LaRh2P2 (space group P3221) by r2SCAN+SOC => average DOS within approximately ±0.4 eV of the Fermi level 0.546 states/eV per atom
MoRh8Ta (space group #65) by HISS => average DOS within approximately ±0.4 eV of the Fermi level 0.595 states/eV per atom, alloy formation enthalpy from the I4/mmm parent compounds MoRh4 and TaRh4 -25.15 meV per atom
ThCl4 (space group I41/a), (001) surface, 12.8 Å film by r2SCAN+SOC => E_surf 0.3 J/m^2
B2BaBi2O7 (space group #155) by HSE06 => calculated band gap Eg 3.7 eV
Pb3S2Te (space group P-1), neutral Pb vacancy (next to 5 S and 1 Te), 24-atom cell, from the pure elements by PET-OMat-S (machine-learned potential) => formation enthalpy 1.9 eV
In3GaP2As2 (space group R3m), Sb substituting for P (site 1 of 4), 1 in 12 by r2SCAN+D3(BJ)-ATM => energy of substitution 0.6 eV
MoPd3(11-20) slab (space group #166), d_slab = 8.2 Å by vdW-DF-cx (remark: doubtful: it includes the strain energy of another functional's geometry) => E_surf 2.4 J/m^2
BiIn2Mg (space group #123), In-site Tl (TlIn), 1/16 substitution by HSE06 (remark: doubtful) => energy of substitution 0.0 eV
Co(0001) slab (space group #191), d_slab = 10.4 Å by HSE06 (remark: doubtful: it includes the strain energy of another functional's geometry) => E_surf 1.2 J/m^2 [experiment: Co (Fm-3m): mean surface energy = 2.282 J/m² (high temperature, near melting point)]
Ca2Pt3RhSi4 (space group #21) by AM05 => average DOS within approximately ±0.4 eV of the Fermi level 0.402 states/eV per atom
BaCaGa2Si2 (space group #194), neutral Si monovacancy (VSi), supercell size: 36 atoms by HSE06 => average DOS within approximately ±0.4 eV of the Fermi level 0.356 states/eV per atom
BiGaO3 (space group #14) by vdW-DF-C09 => mh* (harmonic average over directions) 1.915 m₀